First-principles data

With RPBE-D3//r2SCAN+rVV10, we obtain for HNMe2 adsorbed on bare MgO(100) (molecular adsorption, coverage 0.71 nm⁻²) an E_ad (negative values indicate attraction to the surface) of -0.88 eV.
Calculations on C-precovered Mo(110) (5.3 C per nm²) with adsorbed HCl (surface cell area 1.12 nm²) with rev-vdW-DF2 (remark: this method missed its lab check on clean surfaces; an adsorbed state may be short-lived; the layer has a lower arrangement that the search missed) yield an adsorption energy, with more negative values meaning stronger binding of -0.38 eV and an adsorption energy difference from the bare surface (positive if weaker) of -0.02 eV.
Calculations on surface-bound Al(N(CH3)2)Br2 on Al3Ti (110), Al-terminated with r2SCAN+rVV10//rev-vdW-DF2 (remark: the same calculation in rev-vdW-DF2 missed its lab check) yield an adsorption energy, with more negative values meaning stronger binding of -2.69 eV and a formation energy relative to Al(s), HBr(g), CH4(g), NH3(g) and H2(g) of -3.06 eV.
Calculations on Pt(MeCp)Me3 adsorbed on bare monoclinic ZrO2(-111) (molecular adsorption, coverage 0.75 nm⁻²) with rev-vdW-DF2//r2SCAN+rVV10 (remark: not checked against measurements) yield an E_ad (negative values indicate attraction to the surface) of -0.84 eV.
Calculations on TaF5/(2×2)-O/Ir(111) with a quarter monolayer of fcc-site O (molecular adsorption, coverage 0.98 nm⁻²) with rev-vdW-DF2 (remark: not checked against measurements; counts from the monomer, though the vapour can be largely dimers; a bond of the surface opens) yield an E_ad (negative values indicate attraction to the surface) of -1.09 eV.
With RPBE//rev-vdW-DF2, we obtain for N2H4 on EtCp-precovered Ru(0001) (1.3 EtCp/nm²) (surface cell area 1.59 nm²) (remark: the same calculation in rev-vdW-DF2 missed its lab check on clean surfaces) an adsorption energy, with more negative values meaning stronger binding of -0.51 eV.
With r2SCAN+rVV10, we obtain for Bi(NMe2)3 adsorbed on bare Cu(111) (molecular adsorption, coverage 0.67 nm⁻²) (remark: this method missed its lab check; partly dissociated, with a bond stretched by over 18%; at best metastable, as a reacted form is lower in r2SCAN+rVV10) an E_ad (negative values indicate attraction to the surface) of -2.45 eV.
With rev-vdW-DF2//r2SCAN+rVV10, we obtain for NO on clean AlN(10-10) (molecular adsorption, coverage 1.08 nm⁻²) (remark: not checked against measurements) an E_ad (negative values indicate attraction to the surface) of -1.46 eV.
Calculations on atomic Cl adsorbed on aminated monoclinic HfO2(001), with 3.8 bridging NH2 and 3.8 bridging OH per nm² (0.95 adsorbates per nm²) with r2SCAN+rVV10 (remark: not checked against measurements; the surface is metastable, as it has a lower form) yield an E_ad (negative values indicate attraction to the surface) of -1.57 eV and an adsorption energy with respect to 1/2 Cl2(g) of -0.26 eV.
Calculations on AlCl3 on α-quartz SiO2(0001) with 9.7 geminal silanols per nm² (molecular adsorption, coverage 0.70 nm⁻²) with CCSD(T)-corrected RPA+rSE//r2SCAN+rVV10 (remark: not checked against measurements; counts from the monomer, though the vapour can be largely dimers) yield an E_ad (negative values indicate attraction to the surface) of -1.55 eV.
Calculations on SiMe3(OEt) adsorbed on TiN(111), with a full layer of NH in the places of the next N (coverage 1.08 per nm², intact) with r2SCAN+rVV10 (remark: not checked against measurements; an idealized termination) yield an E_ad (negative values indicate attraction to the surface) of -0.61 eV.
With ωB97M-V//r2SCAN+rVV10, we obtain for AlCl3 on clean GaSb(110) (molecular adsorption, coverage 0.63 nm⁻²) (remark: the same calculation in r2SCAN+rVV10 missed its lab check; counts from the monomer, though the vapour can be largely dimers) an E_ad (negative values indicate attraction to the surface) of -1.88 eV.